Calculated properties

crystal  space group  system  functional  remark  result
gaseous ReO(NH2)  -  name: amidooxorhenium  binary-encounter-Bethe (BEB) theory on G0W0 levels//ωB97X-D3(BJ)  not checked against measurements  total electron-impact ionization cross section at 50 eV 10.0 Å²; total electron-impact ionization cross section at 70 eV 10.5 Å²; total electron-impact ionization cross section at 100 eV 10.2 Å²; total electron-impact ionization cross section at 200 eV 8.24 Å²; total electron-impact ionization cross section at 500 eV 4.93 Å²; total electron-impact ionization cross section at 1000 eV 3.01 Å²
monoclinic HfO2  P21/c  In on Hf's site next to Ta on Hf's site, charge -1, spin 1/2, about C1 symmetry  DD-PBE0 on HSE06 geometries  -  total spin population on the Hf atoms 0.07 electrons; total spin population on the In atoms 0.01 electrons; total spin population on the O atoms 0.25 electrons; total spin population on the Ta atoms 0.68 electrons
amorphous InGaZnO4 (cooled at 270 K/ps)  -  O atom (bonded to 3 In and 1 Ga; 2.92 Å from the defect) at interstitial H (charge +1; as a hydroxyl; nearest metals Ga at 2.4 Å, Zn at 2.5 Å, Ga at 3.2 Å, Ga at 3.3 Å and In at 3.4 Å)  LAK on r2SCAN geometries  such values missed their lab check; a learned potential made the glass  ¹⁷O NMR quadrupolar coupling parameter C_Q 2.47 MHz
bulk crystalline CaF2  Fm-3m  etch reaction CaF2(s) + CO(g) → CaF2(CO)(g)  RPBE//r2SCAN+rVV10  only r2SCAN+rVV10 has a lab check's verdict  overall reaction energy per atom removed 2.95 eV
tetragonal (P4mm) PbZr0.5Ti0.5O3(001) sandwiched between short-circuited Au(001) electrodes  -  17 cation layers thick, (Zr,Ti)O2-terminated, ordered alloy, fcc Au electrodes strained to the film, abrupt single-domain model  r2SCAN+rVV10  not checked against measurements; sensitive to the k-mesh  displacement field D in the middle of the film 73.6 μC cm⁻²
amorphous phase of WO3  -  reaction W-O + HCl → W-Cl + H-O of one molecule with one W-O bond, scission of a representative 1.93 Å bond, with 6 O around the attacked tungsten and 2 W subtending 109° at the leaving oxygen  rev-vdW-DF2 on r2SCAN+rVV10 geometries  the same calculation in r2SCAN+rVV10 missed its lab check on reaction energies; a learned potential made the glass; its cells are open ones, with large voids; the search is unsure in glasses with a metal; the attacked bond doesn't fully break  ΔE_r with respect to the isolated gas molecule and the empty glass host (exothermic if < 0) 0.10 eV
wurtzite AlN with Be on 8.33% of the cation sites and Hf on 8.33% of the cation sites  -  stress-free, one quasi-random Al40Be4Hf4N48 cell, lowest unconstrained path found for polarization reversal in 48 formula units  r2SCAN+rVV10  not checked against measurements  transition-state energy for polarization switching, relative to the initial polar state 74.3 meV per formula unit
α-cristobalite SiO2(101) with 4.9 single silanols per nm²  -  reaction O-SiHMe2* + O3 → O-SiHMe(OOOMe)* (oxidant's insertion; following O-H* + SiH2Me2 → O-SiHMe2* + H2; the grafted Si is bonded to one O of the surface), 1.63 nm² cell  transition-state theory on ωB97M-V//r2SCAN+rVV10  not checked against measurements; a lower path may exist; a spin crossing wasn't calculated; one determinant describes ozone poorly; other bonds change too  log10 of the rate constant in s⁻¹ from the adsorbed state at 300 °C 0.7; log10 of the rate constant in s⁻¹ from the adsorbed state at 400 °C 2.3
4H-silicon carbide  P63mc, no. 186  pair made of Al replacing Si and Mg replacing Si (AlSi–MgSi), 4H polytype, charge 0, spin 3/2, on the hexagonal site of Si and the quasi-cubic site of Si, about Cs symmetry, nucleus: Al with 4 C at 1.96 to 1.99 Å, part of the defect, 1.96 Å from the atom with the most spin  hybrid DFT (HSE06)  the isotropic part lacks core polarization  aluminum-27 A-tensor principal value closest to zero -6.74 MHz; aluminum-27 A-tensor principal value ranked second by magnitude -10.0 MHz; principal ²⁷Al hyperfine coupling of largest magnitude -10.1 MHz
the third intermediate in the aqueous cleavage of the Si-N bond of Si(NH2)2F-N(SiH3)2 (a cluster model of silicon nitride) by H3PO4 with H3O⁺  -  3 further explicit waters, etchant at 1 mol/L, its parts already together, associative path; at this point: adduct  ωB97M-V/SMD//B3LYP-D4  -  Wiberg bond order (WBO) of the silicon–nitrogen bond to the leaving group 0.64; intrinsic atomic orbital partial charge on the central silicon atom 1.79 e; partial charge on the leaving nitrogen from intrinsic atomic orbital analysis -1.33 e
an N dangling bond (backed by three Ga) near the interface of Si3N4 on GaN(1-100)  -  1.1 Å into the GaN from interface 2  hybrid DFT (HSE06)  one site in one model; this method failed its lab check on Si and SiC  defect level above the GaN VBM for a change of charge from 0 to -1 with atoms frozen in the initial-state geometry 2.26 eV; reorganization energy in the final charge state, q = 0 → -1 0.70 eV; defect level above the GaN VBM for a change of charge from -1 to 0 with atoms frozen in the initial-state geometry 0.93 eV; reorganization energy in the final charge state, q = -1 → 0 0.63 eV; ΔQ between the relaxed geometries of charge states 0 and -1 1.8 amu^½ Å
baddeleyite (zirconia)  -  As replacing O (AsO), on O bonded to 3 Zr at 2.09 Å on average, magnetization 0 μB per cell at charge +7 and 1 μB per cell at charge +6  hybrid DFT (HSE06)  it has rearranged away from the named sites; one charge is never the lowest (negative U); an unsure charge correction; the carrier changes its orbital on the way; one vibration describes it poorly; the host also self-traps holes; such barriers missed their lab check, and real ones can be far lower  ΔE_b for hole capture, q = +6 (classical, from potential energy curves along the configuration coordinate) 0.01 eV; Marcus activation energy for hole capture by the defect in charge state +6 0.01 eV
amorphous In-Ga-Zn-O (In:Ga:Zn = 3:2:1)  -  O atom (bonded to 3 In and 1 Ga; 3.65 Å from the defect) at interstitial H (charge -1; as H on metal; nearest metals In at 1.8 Å, In at 1.9 Å, Ga at 2.9 Å, Ga at 3.0 Å and Ga at 3.1 Å)  DFT (r2SCAN)  such values missed their lab check; a learned potential made the glass; usually not the lowest form at this charge; includes a lasting rearrangement of the glass  ¹⁷O NMR quadrupolar coupling parameter C_Q 2.17 MHz; EFG asymmetry parameter η 0.65
wurtzite aluminum nitride  P63mc, no. 186  pair made of Ge replacing Al and a N monovacancy (GeAl–VN), charge -3, spin 1/2, about Cs symmetry, nucleus: Ge with 3 Al at 2.34 to 2.37 Å, part of the defect and with the most spin  PBEsol on HSE06 geometries  -  nuclear quadrupole coupling constant C_Q of ⁷³Ge -98.6 MHz; spin density integrated over the atom's Voronoi cell 0.339 electrons
zircon-type ZrSiO4  -  Ag interstitial (Ag_{i}), using elemental reference phases for the atomic chemical potentials  rev-vdW-DF2 with HSE06 band edges  a lower state may be missing; not checked against measurements  formation energy with the Fermi level at midgap 4.84 eV; favored charge state for the Fermi level at the gap center 1 e
a single Rh adatom at a B step (with a triangular microfacet) of Hf(0001)  -  -  DFT (PBEsol)  -  adatom energy at the step bottom relative to the terrace -0.569 eV
substitutional Mn on the Al site at the Σ5(210)[001] symmetric tilt grain boundary of CsCl-type NiAl  -  solute coverage of 2.73 nm⁻²  DFT (PBEsol)  -  μ(Mn solute) 3.31 Bohr magnetons
monolayer MoSe2 with an adsorbed Pd_3 cluster  -  lowest-energy structure found, unreacted with the surface  r2SCAN+rVV10  this method missed its lab check  average adatom–adatom binding energy per atom of the cluster, isolated-adatom reference (positive = attractive) 0.17 eV; single-atom removal energy, referenced to an isolated adatom on the surface 0.42 eV; E_b/n relative to isolated gas-phase atoms (positive = bound) 2.65 eV
HCOO adsorbed on a Ru(0001) slab already carrying 1.3 chd per nm²  -  1.59 nm² cell, chd: 1,3-cyclohexadiene  rev-vdW-DF2  the search may have missed a lower arrangement of the layer  Bader net charge Q_ads -0.64 e; Δφ on adsorption -0.13 eV; highest harmonic vibrational frequency of the adsorbate 2919 1/cm
iridium oxide (IrO2)  P42/mnm, no. 136  V_O–He complex, helium with 5 O and 2 Ir in its coordination shell  r2SCAN+rVV10 on rescaled r2SCAN geometries  not checked against measurements  binding energy E_b between the vacancy and the He interstitial (zero-point vibrations omitted, positive if binding is favourable) 0.14 eV; He–vacancy binding energy (relative to interstitial He, positive for attraction, with r2SCAN ZPE correction) 0.14 eV
thermal atomic layer deposition of iridium on the Ir(100) surface from Ir(EtCp)(cod) followed by H2O  -  doses: 10 Pa for 2 s then 100 Pa for 10 s, with 5 s purges, cod: 1,5-cyclooctadiene  a mean-field microkinetic model on r2SCAN+rVV10//rev-vdW-DF2 (worse than guessing on published processes)  this model missed its lab check; the model has no sink for the precursor's carbon, so any that stays limits growth; near this end, the cycles swing, perhaps falsely, and their mean is taken  ALD window lower temperature limit, 50–400 °C scan 300 °C
a-InGaO (In:Ga = 3:1)  -  In atom (neighbours O at 2.12, 2.17, 2.18, 2.21, 2.22 and 2.32 Å; nearest metal In at 3.27 Å; 5.33 Å from the defect) at an O vacancy holding one H (charge 0; as H on metal; the missing O was bonded to 2 In and 1 Ga; nearest metals In at 2.0 Å, Ga at 2.2 Å, Ga at 2.9 Å, In at 3.3 Å and In at 3.6 Å)  HSE06 on r2SCAN geometries  a learned potential made the glass; it may ionize in a larger cell; this form is never the stable one in HSE06  integrated s spin density within the atom's PAW sphere 0.009 electrons; p component of the local spin magnetization in the PAW sphere 0.002 electrons; l = 2 spin population in the atom's PAW augmentation sphere 0.001 electrons
the aqueous cleavage of the Cd-S bond of Cd(OH)(H2O)2-SH (a cluster model of CdS) by HF  -  3 further explicit waters, etchant at 1 mol/L, an alternative to the lowest path found, direct path with no adduct  ωB97M-V/SMD//B3LYP-D4  this method missed its lab check; the metal has fewer neighbors than in many solids, so may react far more easily than its film; the metal may hold too few waters; ωB97M-V's barriers on metals are below measured ones  Gibbs free energy barrier at 25 °C (largest rise from the reactants or any preceding minimum) 67.3 kJ/mol
amorphous HfO2 between W(110) electrodes with 6.2 more O per nm²  -  added O atom (bonded to 3 W at 2.03 to 2.08 Å; 1.3 Å outside the electrode's outer plane) at interstitial O (1.3 Å outside the electrode's outer plane) in a stack  r2SCAN ΔSCF  atoms' shifts narrowly missed their lab check; one small model of the interface; the stack has a lower, rebuilt form; includes a wider rearrangement of the stack; the oxide's binding energies are probably too high  O 1s CEBE (zero at E_F, scale calibrated to one measured line) 530.60 eV